| compound | space group | system | functional | remark | result |
|---|---|---|---|---|---|
| gaseous IrBr2 | - | name: iridium dibromide | CCSD(T)//ωB97X-D3(BJ) | not checked against measurements; a ground state's spin is unsure | adiabatic ionisation potential (AIP) 9.66 eV |
| Tl2Hg2Ba | P42/mnm | crystal structure from r2SCAN | r2SCAN + Boltzmann transport with a constant mean free path | this method missed its lab check; the mean Hall coefficient's sign depends on the scattering that is assumed; the bands' parts of the mean Hall coefficient nearly cancel, so unequal scattering could change even its sign | low-field ordinary Hall constant at 295 K for a field applied along the a direction (positive if hole-like) -3.85 ×10⁻¹⁰ m³/C; ordinary Hall resistivity per unit field ρH/B at 295 K for weak B along c (negative for electron-like conduction) 8.73 ×10⁻¹⁰ m³/C; direction-averaged initial slope dρ_H/dB of the ordinary Hall resistivity at 295 K (negative if electron-like) 0.343 ×10⁻¹⁰ m³/C |
| InGaZnO4 | P2/m | interstitial F, Ga and Zn ordered in rows, charge 0, spin 1/2, about Cs symmetry, nucleus: Ga with 5 O at 1.94 to 2.11 Å and 1 F at 2.03 Å, 4.26 Å from the atom with the most spin | DD-PBE0 on HSE06 geometries | the isotropic part lacks core polarization | Fermi contact term for ⁶⁹Ga -7.69 MHz; b(⁶⁹Ga) (axial hf term, A∥ = a + 2b) 0.45 MHz |
| the gas-phase reaction SnH2Cl2 → SnH2Cl + Cl | - | - | a collision-limit estimate on PBE0-D3(BJ) | not checked against measurements | log10 of the upper limit to the high-pressure-limit rate constant (s⁻¹) at 200 °C -24.5; log10 of the upper limit to the high-pressure-limit rate constant (s⁻¹) at 300 °C -17.3; log10 of the upper limit to the high-pressure-limit rate constant (s⁻¹) at 400 °C -12.2 |
| Si(111) with all other surface sites terminated by H | - | reaction CH3* + H* → CH4(g) (recombinative desorption) at two neighbouring top atoms (Si-CH3 and Si-H), in-plane supercell area of 1.15 nm² | transition-state theory on r2SCAN+rVV10 | this method missed its lab check on barriers; a state with two lone dangling bonds may have a lower, spin-polarized form | common logarithm of the barrier-crossing rate coefficient in s⁻¹ at 400 °C -9.7; common logarithm of the barrier-crossing rate coefficient in s⁻¹ at 600 °C -4.5; common logarithm of the barrier-crossing rate coefficient in s⁻¹ at 800 °C -1.1; common logarithm of the barrier-crossing rate coefficient in s⁻¹ at 1000 °C 1.1 |
| ZrO2:Si (6.25 cat%) in the monoclinic P21/c phase | - | fully relaxed Zr30Si2O64 supercell, one special quasi-random structure | r2SCAN+rVV10 | - | mass density 5.643 g/cm3; effective IR-active phonon frequency 358 cm^-1 |
| amorphous Al2O3 with 7.2 OH groups/nm² | - | Si atom (bonded to O and 3 C) of intact adsorbed SiMe3(OMe), surface coverage 0.90 nm⁻² | HSE06 ΔSCF on r2SCAN+rVV10 geometries | its lab check passed, but had no case like this; one small patch, and a learned potential made the glass; the surface is metastable, as it has a lower form | BE(Si 2p3/2) relative to E_vac of the surface prior to adsorption (single-line experimental calibration) 106.85 eV |
| two-atom system of uncharged Ca and Cs in free space | - | in the lowest electronic state located | scalar-relativistic r2SCAN | - | highest occupied molecular orbital energy at a separation of 0.6 Å -3.16 eV; highest occupied molecular orbital energy at a separation of 0.7 Å -2.74 eV; highest occupied molecular orbital energy at a separation of 0.8 Å -2.87 eV; highest occupied molecular orbital energy at a separation of 0.9 Å -2.99 eV; highest occupied molecular orbital energy at a separation of 1 Å -3.32 eV; highest occupied molecular orbital energy at a separation of 1.1 Å -3.70 eV |
| gaseous Ir(chd) | - | name: (1,3-cyclohexadiene)iridium | binary-encounter-Bethe (BEB) theory on Hartree-Fock orbitals with an ωB97M-V threshold | not checked against measurements; Hartree-Fock's electronic state may differ from DFT's | σ_ion (total, electron impact, 8 eV) 0.550 Å²; σ_ion (total, electron impact, 10 eV) 1.15 Å²; σ_ion (total, electron impact, 12 eV) 2.39 Å²; σ_ion (total, electron impact, 15 eV) 4.70 Å²; σ_ion (total, electron impact, 20 eV) 8.89 Å²; σ_ion (total, electron impact, 30 eV) 14.9 Å² |
| amorphous mixed oxide of indium, gallium and zinc in the atomic proportions 1:1:2 | - | O atom (bonded to 1 In, 1 Ga and 1 Zn; 2.68 Å from the defect) at an O vacancy holding one H (charge -1; as H on metal; the missing O was bonded to 1 Ga and 2 Zn; nearest metals Zn at 1.6 Å, Zn at 1.9 Å, Ga at 2.0 Å, Zn at 2.9 Å and Ga at 3.3 Å) | r²SCAN | not checked against measurements; a learned potential made the glass; it may ionize in a larger cell; metals trap two of the electrons, and in HSE06 such forms are almost never as stable as charge +1; without the cell's charged background, about 0.2 eV higher per unit of positive charge; with the core hole its sign may differ | initial-state contribution to the O 1s binding energy shift from the average over O atoms in the defect-free film 0.07 eV; initial-state ΔBE(O 1s) vs. the same atom without the defect 0.12 eV |
| CF2CF2CFO + F⁻ channel of DEA to gaseous C2F5COF | - | parent molecule: pentafluoropropionyl fluoride | PBE0-D3(BJ)//ωB97X-D3(BJ) | not checked against measurements | thermochemical reaction threshold ΔE(0 K) 1.90 eV |
| reaction Mo(CH3NCH2)(N(CH3)2)* → Mo(N(CH3)2)* + CH3NCH2* on Mo(110) | - | - | rev-vdW-DF2 | this method puts whole depositions too far uphill | ΔrE for separately adsorbed species 0.54 eV |
| AlNb4C3 MAX phase | - | crystal structure from r2SCAN | PBEsol | - | Fermi velocity averaged over the Fermi surface 4.21 ×10⁵ m/s |
| clean (0001) surface of ruthenium | - | reaction SiMe2(C2H4CF3)(NMe2) → SiMe2(C2H4CF3)* + NMe2* (SiMe2(C2H4CF3)(NMe2) = (dimethylamino)dimethyl(3,3,3-trifluoropropyl)silane), A = 1.01 nm² per cell | r2SCAN+rVV10 | crowded by its periodic images | Bader partial charge on the reacting Ru atom in the transition-state structure 0.17 e; Bader partial charge on the reacting Si atom in the transition-state structure 2.55 e; Bader partial charge on the reacting N atom in the transition-state structure -1.29 e |
| surface reaction HBr(ads) → Br(ads) + H(ads) on Si-terminated C49-phase TiSi2(021) (a < c < b setting) | - | - | optB88-vdW//rev-vdW-DF2 | the same calculation in rev-vdW-DF2 missed its lab check | activation barrier relative to the adsorbed reactant 0.04 eV; energy of the activated complex relative to the reactant in the gas phase -0.26 eV |
| bare (100) facet of ZrN | - | etch step CCl4(g) → CCl3 (on 2 Zr) + Cl (on 1 Zr), where the CCl3 is held only through its Cl, with no bond from its C to the surface (CCl4 breaking its C-Cl bond), surface area of 1.36 nm² per cell | r2SCAN+rVV10 | not checked against measurements; no saddle was found | activation energy from the initial state 0.00 eV |
| clean NiAl(110) slab | - | surface Al atom (bonded to 6 Ni and 4 Al, and to In of the adsorbate; 0.1 Å below the adsorbate-free surface's top heavy atom; one of 2 alike) beside reacted InMe3 (split into C2H6In (on Al and Ni) and CH3 (on Al and Ni)), surface coverage 1.08 nm⁻² | r2SCAN on r2SCAN+rVV10 geometries | other products may be lower | ground-state QTAIM charge of Al 1.54 e; QTAIM charge of Al in the presence of the core hole, including the hole's charge -0.11 e |
| ZrHfO4 | P-1 | La substitutional on Hf (La_{Hf}), atomically ordered alloy, each species in equilibrium with its pure elemental phase | HSE06 | a hybrid suits this metal reservoir poorly; not checked against measurements | ΔHf (EF = E_VBM + Eg/2) 2.32 eV; defect charge state q (EF at midgap) -1 e; defect formation energy of the +1 charge state for EF at the valence band edge 3.20 eV; defect formation energy of the -1 charge state for EF at the valence band edge 5.04 eV |
| gaseous GaMeI2 | - | name: diiodo(methyl)gallium | r2SCAN-D4//ωB97X-D3(BJ) | this method's mean absolute error is over its lab check's limit | vertical ionisation energy (VIE) 8.96 eV |
| α-quartz SiO2 | P3221 | C substitutional on Si complexed with a C substitutional on Si (C_{Si}–C_{Si}), charge +1, spin 1/2, about C1 symmetry, nucleus: Si with 4 O at 1.61 Å, 4.11 Å from the atom with the most spin | DD-PBE0 on HSE06 geometries | the isotropic part lacks core polarization | Fermi-contact hyperfine coupling a for silicon-29 -1.69 MHz; silicon-29 dipolar hyperfine coupling constant (A∥ − A_iso)/2 -0.42 MHz |
| substitutional Al on the In site in freestanding InSe monolayer | - | - | rev-vdW-DF2 | not checked against measurements | formation energy when neutral (from fcc Al and solid In) -0.56 eV |
| tetragonal (P42/nmc) ZrO2 with Y on 12.5% of the cation sites and compensating vacancies on 3.12% of the O sites | - | stress-free, one quasi-random Zr28Y4O62 cell | HSE06 | - | mean optical dielectric constant 4.59 |
| anatase-phase TiO2 with 1 Mg substituted for Ti and 1 O atom removed in a cell of 16 formula units | - | zero-stress geometry in Pm, lowest-energy atomic arrangement found, directions of the perfect anatase cell, taking a ≤ b | r2SCAN+rVV10 | not checked against measurements; includes local shifts around the defects | mean polar displacement Δ_Ti along a 0.000 Å; average Ti polar off-centering along b 0.001 Å; average polar shift of Ti in the c direction 0.002 Å |
| H-terminated Si0.5Ge0.5(100)-(2×1) (one H per dimer atom) | - | reaction Ge-H* + PH3 → Ge-PH2* + H2, 1.22 nm² slab cell, gas phase at 10 Pa | transition-state theory on optB88-vdW//r2SCAN+rVV10 | r2SCAN+rVV10 missed its lab check on sticking probabilities; one random arrangement of the alloy; with estimated vibrations | log10 of the net turnover frequency in s⁻¹ at 150 °C, neglecting competing reactions -18.7; log10 of the net turnover frequency in s⁻¹ at 250 °C, neglecting competing reactions -14.9; log10 of the net turnover frequency in s⁻¹ at 350 °C, neglecting competing reactions -12.3; log10 of the net turnover frequency in s⁻¹ at 450 °C, neglecting competing reactions -10.4 |
| gas-phase dissociation PtMe3 → PtMe2 + CH3 | - | - | ωB97M-V//ωB97X-D3(BJ) | not checked against measurements | bond dissociation energy at 0 K 1.30 eV |
| amorphous Si3N4 with 4.3 NH2 and 4.3 NH per nm² | - | reaction N-H* + Si3H8 → N-SiH(SiH3)2* + H2, 1.16 nm² cell, gas at 10 Pa | transition-state theory on optB88-vdW//r2SCAN+rVV10 | r2SCAN+rVV10 missed its lab check on sticking probabilities; a higher saddle may lie on the way; a lower path may exist; its edge-sharing tetrahedra may be unusually reactive; one patch of a glass that a learned potential made; the slab has a lower form; with estimated vibrations | log10 of the surface reaction rate constant relative to the adsorbed state, k in s⁻¹, T = 250 °C -2.1 |
| an isolated pair of neutral F and Ni atoms | - | lowest electronic state found, relative to the separate atoms | scalar-relativistic Hartree-Fock | not checked against measurements | energy relative to the separated atoms at R = 1.5 Å -1.008 eV |
| Ga3Pd7 | C2/m | r2SCAN-relaxed structure, b < c < a | PBEsol + Boltzmann transport with a constant mean free path | not checked against measurements | transverse orbital magnetoresistance Δρ/ρ at Bλ = 100 T nm (averaged over three axes) 2.5 %; transverse orbital magnetoresistance Δρ/ρ at Bλ = 1000 T nm (averaged over three axes) 57 %; orbital LMR at B × MFP = 100 T nm (mean of three axes) 1.3 %; orbital LMR at B × MFP = 1000 T nm (mean of three axes) 29 % |
| Hf0.5Zr0.5O2/SiO2 gate stack on Si(001) | - | model's 22 O atoms bonded to two Si in the amorphous SiO2 on the channel's lower face in a stack | PBEsol on HSE06 geometries | atoms' shifts narrowly missed their lab check; one small model of the interface; includes this model's interface dipole | initial-state ⟨ΔBE⟩ of O 1s vs. the interior average of the amorphous SiO2 on top of the channel 0.06 eV; lowest O 1s binding energy shift in the initial-state approximation with respect to the average line position within the amorphous SiO2 on top of the channel -0.56 eV; highest O 1s binding energy shift neglecting final-state effects, measured from the average line inside the amorphous SiO2 atop the channel 0.72 eV |
| amorphous In-Ga-O with In:Ga = 1:1 | - | In atom (neighbours O at 2.07, 2.08, 2.13, 2.17 and 2.31 Å; nearest metal Ga at 3.01 Å; 2.65 Å from the defect) at interstitial H (charge 0; as a hydroxyl; nearest metals Ga at 2.4 Å, Ga at 2.6 Å, In at 2.7 Å, In at 2.8 Å and Ga at 2.8 Å) | HSE06 on r2SCAN geometries | a learned potential made the glass; this form is never the stable one in HSE06 | Ns↑ − Ns↓ in the atom's PAW sphere 0.016 electrons; p-orbital spin population in the atom's PAW sphere 0.017 electrons; spin-up minus spin-down d occupation in the atom's PAW sphere 0.011 electrons |
| Sb at the Σ5 (310)[001] symmetric tilt grain boundary in fcc Cu | - | one solute atom per 0.81 nm² | RPBE | only its sign in r2SCAN was checked against measurements | Rice-Wang change in cleavage work per impurity atom (negative when embrittling), impurity at its minimum-energy site on either cleaved surface -1.03 eV |
| carbon ingress at the (111) face of iridium | - | 1.7 C/nm², most stable site at depth ≤ 2.15 Å → most stable site at 2.15–4.3 Å depth | BEEF-vdW on rescaled rev-vdW-DF2 geometries | - | overall energy barrier without zero-point correction 2.82 eV |